Computed values

Within hybrid DFT (HSE06), Ga4N2AsSb (P-4m2, #115) is found to have a D(E) averaged from about 0.2 eV below to about 0.2 eV above E_F of 0.133 states/eV per atom. PtCu6Ga (P-6m2, #187) was studied in r2SCAN-L (remark: doubtful), where its D(E) averaged from about 0.2 eV below to about 0.2 eV above E_F equals 0.332 states/eV per atom. NbRu2Li (Fm-3m, #225) was studied in r2SCAN-L, where its D(E) averaged from about 0.2 eV below to about 0.2 eV above E_F equals 0.846 states/eV per atom and its average electron speed at the Fermi level equals 3.718 10⁵ m/s. IrRe3 (Pm-3m, #221) was studied in DFT-LDA (remark: doubtful), where its D(E) averaged from about 0.2 eV below to about 0.2 eV above E_F equals 0.682 states/eV per atom and its average electron speed at the Fermi level equals 5.616 10⁵ m/s. CrSeS (P3m1) was studied in SCAN, where its D(E) averaged from about 0.2 eV below to about 0.2 eV above E_F equals 0.493 states/eV per atom, its average electron speed at the Fermi level equals 4.316 10⁵ m/s, its spin polarization ratio near the Fermi energy equals 54.88 % and its highest spin moment of any atom equals 2.554 μB. Within hybrid DFT (HSE06), GdScP2 (R-3m, #166) is found to have a D(E) averaged from about 0.2 eV below to about 0.2 eV above E_F of 0.076 states/eV per atom, a spin polarization ratio near the Fermi energy of 19.63 % and a highest spin moment of any atom of 6.885 μB. Sr2HfPbSe6 (P4mm, #99) was studied in DFT-LDA, where its D(E) averaged from about 0.2 eV below to about 0.2 eV above E_F equals 0.471 states/eV per atom. Sc5Fe4Cu (P4/mmm, #123) was studied in DFT (PBEsol), where its D(E) averaged from about 0.2 eV below to about 0.2 eV above E_F equals 1.077 states/eV per atom, its spin polarization ratio near the Fermi energy equals -45.36 % and its highest spin moment of any atom equals 1.084 μB. Au2AgSn4 (R-3m, #166) was studied in AM05, where its D(E) averaged from about 0.2 eV below to about 0.2 eV above E_F equals 0.408 states/eV per atom. Within r2SCAN-L, Hf4B3C (Pm-3m) is found to have a D(E) averaged from about 0.2 eV below to about 0.2 eV above E_F of 0.475 states/eV per atom. Within WC, USn (R-3m, #166) (uniaxial strain ε = +0.8% along [0001]) is found to have a D(E) averaged from about 0.2 eV below to about 0.2 eV above E_F of 2.189 states/eV per atom, an average electron speed at the Fermi level of 2.395 10⁵ m/s, a spin polarization ratio near the Fermi energy of 54.56 % and a highest spin moment of any atom of 1.722 μB. NiAs-type titanium monosulfide (external pressure of 3 GPa) was studied in DFT (r2SCAN) (remark: doubtful: the average over energy may be far from the value at the Fermi level itself, and can even change the other way), where its D(E) averaged from about 0.2 eV below to about 0.2 eV above E_F equals 0.601 states/eV per atom. Within hybrid DFT (HSE06), V2CoNi2Si4 (P3m1, #156) is found to have a D(E) averaged from about 0.2 eV below to about 0.2 eV above E_F of 0.267 states/eV per atom, a spin polarization ratio near the Fermi energy of -66.29 % and a highest spin moment of any atom of 1.145 μB. BaPd2Sb2 (I4/mmm, #139) (uniaxial strain ε = +1.2% along [100]) was studied in SCAN, where its D(E) averaged from about 0.2 eV below to about 0.2 eV above E_F equals 0.404 states/eV per atom. Mn3Fe3PtCo (P4mm) (+1.5% biaxial strain in the (001) plane, other dimensions held) was studied in DFT (r2SCAN), where its D(E) averaged from about 0.2 eV below to about 0.2 eV above E_F equals 0.797 states/eV per atom, its spin polarization ratio near the Fermi energy equals -10.21 % and its highest spin moment of any atom equals 3.192 μB. Sc2BC2 (I4/mmm, #139) was studied in DFT (PBEsol), where its D(E) averaged from about 0.2 eV below to about 0.2 eV above E_F equals 0.366 states/eV per atom.